DFT results

At the ωB97X-D3(BJ) level, gaseous CH3 shows a μ_tot of 0.00 D.

According to scalar-relativistic r²SCAN, an isolated neutral Cl–Kr atom pair (lowest electronic state found, positive if the Kr end is positive) has a dipole moment at R = 0.5 Å of 1.11 D, a dipole moment at R = 0.6 Å of 1.42 D, a dipole moment at R = 0.7 Å of 1.14 D, a dipole moment at R = 0.8 Å of 0.79 D, a dipole moment at R = 0.9 Å of 0.59 D and a dipole moment at R = 1 Å of 0.47 D.

At the scalar-relativistic r²SCAN level, an isolated neutral Si–Ti atom pair (lowest electronic state found, positive if the Ti end is positive) shows a dipole moment at R = 1.6 Å of 1.70 D, a dipole moment at R = 1.8 Å of 2.79 D and a dipole moment at R = 2 Å of 3.79 D.

According to scalar-relativistic r²SCAN, an isolated neutral Xe–La atom pair (lowest electronic state found, positive if the La end is positive) has a dipole moment at R = 0.8 Å of 1.23 D, a dipole moment at R = 0.9 Å of 0.69 D, a dipole moment at R = 1 Å of 1.16 D, a dipole moment at R = 1.1 Å of 1.42 D, a dipole moment at R = 1.2 Å of 0.84 D and a dipole moment at R = 1.3 Å of 1.28 D.

At the scalar-relativistic r²SCAN level, an isolated neutral Li–F atom pair (lowest electronic state found, positive if the F end is positive) shows a dipole moment at R = 1.2 Å of -4.67 D.

According to PBE0-D3(BJ), gaseous Zr(NMe2)3(OAc) has a molecular dipole of 0.79 D, a HOMO level of -5.93 eV, a calculated frontier orbital energy gap of 5.63 eV, a zero-point vibrational energy of 775.1 kJ mol⁻¹, a S°(298 K) of 634 J/(mol K) and a harmonic vibrational frequency of the most intense IR band of 2966 cm-1.

At the ωB97M-V without VV10//ωB97X-D3(BJ) level, gaseous tBuCHO (name: 2,2-dimethylpropanal) shows a μ_tot of 2.82 D and a mean electronic polarisability at zero frequency of 9.87 Å³.

According to rev-vdW-DF2, gaseous ZnC12H24N2S4, the monomer of Zn2(C6H12NS2)4 (C6H12NS2 has SMILES CCN(C(=S)[S-])C(C)C) (from the crystal with space group P21/c, 2 formula units per primitive cell) has a total dipole moment μ_tot of 0.15 D and a lowest ω_harm of 15 cm-1.

According to scalar-relativistic r²SCAN, an isolated neutral Zn–Ge atom pair (lowest electronic state found, positive if the Ge end is positive) has a dipole moment at R = 1.2 Å of 0.03 D, a dipole moment at R = 1.3 Å of -0.30 D, a dipole moment at R = 1.4 Å of -0.59 D, a dipole moment at R = 1.5 Å of -0.84 D, a dipole moment at R = 1.6 Å of -1.06 D and a dipole moment at R = 1.8 Å of -1.40 D.

According to PBE0-D3(BJ), gaseous [AlCl2(NMe2)]2 has a molecular dipole of 1.30 D, a HOMO level of -8.56 eV, a calculated frontier orbital energy gap of 7.99 eV, a zero-point vibrational energy of 462.3 kJ mol⁻¹, a S°(298 K) of 542 J/(mol K) and a harmonic vibrational frequency of the most intense IR band of 597 cm-1.

At the PBE0-D3(BJ) level, gaseous Ga(NMe2)2 shows a molecular dipole of 0.38 D, a HOMO level of -5.34 eV, a calculated frontier orbital energy gap of 2.82 eV, a zero-point vibrational energy of 427.2 kJ mol⁻¹, a S°(298 K) of 428 J/(mol K) and a harmonic vibrational frequency of the most intense IR band of 2969 cm-1.

At the ωB97M-V without VV10//ωB97X-D3(BJ) level, gaseous Ir(EtCp)2 (name: bis(ethylcyclopentadienyl)iridium) shows a μ_tot of 0.50 D.